DFT results

According to AM05, a (101̄1) thin film of nickel subsulfide (roughly 12 angstroms thick) has an E_vac − E_F of 4.30 eV. According to DFT-PBEsol, a (010) thin film of PtNiSi₂ (approximately 12 Å thick, indexed in the ordered unit cell, with Ir on the outermost Pt sites) has an E_vac − E_F of 4.86 eV. At the DFT-r2SCAN level, a (110)-oriented orthorhombic ordered Hf₀.₅Ti₀.₅GeSi surface (space group F222) (slab thickness = 4.4 Å) shows an E_vac − E_F of 4.64 eV. At the DFT-PBE level, a (100)-oriented tetragonal Ni₃Fe surface (space group I4/mmm) (slab thickness = 7.1 Å) shows an E_vac − E_F of 4.65 eV. According to DFT-PBE, a (100)-oriented FeB-type titanium monosilicide surface (slab thickness = 6.5 Å) has an E_vac − E_F of 2.97 eV. According to DFT-PBEsol, a (0001)-oriented C40 tantalum disilicide surface (slab thickness = 11.0 Å) has an E_vac − E_F of 4.28 eV. Measurements on TaSi2 (P6222) find a work function of 4.71 eV (298 K). According to optB86b-vdW, a (110) film of NiFe (about 9 Å thick ({100} on the underlying cubic axes)) has an E_vac − E_F of 4.78 eV. At the DFT-PBEsol level, a (112̄0)-oriented hexagonal Fe₂AsI surface (space group P6̄m2) (slab thickness = 5.6 Å) shows an E_vac − E_F of 4.96 eV. At the DFT-PBEsol level, a (100)-oriented orthorhombic RuAsP surface (space group Pmn2₁) (slab thickness = 5.8 Å) shows an E_vac − E_F of 4.71 eV. According to DFT-PBE, the (001) surface of rock-salt TiN (space group Fm-3m) (18.8 Å film) has an E_vac − E_F of 2.80 eV. In the lab, TiN (Fm-3m) shows a work function of 3.74 eV (approximate value). At the DFT-PBEsol level, the (11-20) surface of sudburyite (PdSb) (space group P63/mmc) (12.3 Å film) shows an E_vac − E_F of 4.71 eV. According to DFT-PBEsol, the (11-20) surface of PdAuCuSn2 (space group P3m1) (4.4 Å film) has an E_vac − E_F of 4.49 eV. According to DFT-PBEsol, the (001) surface of TiMo2 (space group Fmmm) (6.6 Å film) has an E_vac − E_F of 4.90 eV. At the DFT (LDA) level, the (11-20) surface of Sc3InN4 (space group R-3m) (4.9 Å film) shows an E_vac − E_F of 4.07 eV. According to DFT-HSE06, a (110)-oriented cubic calcium hexaboride surface (space group Pm3̄m) (slab thickness = 8.8 Å) has an E_vac − E_F of 5.07 eV. As measured, CaB6 (Pm-3m) has a work function of 2.86 eV (thermionic emission). According to DFT-r2SCAN, a (100)-oriented orthorhombic ruthenium diboride surface (slab thickness = 8.6 Å) has an E_vac − E_F of 5.04 eV.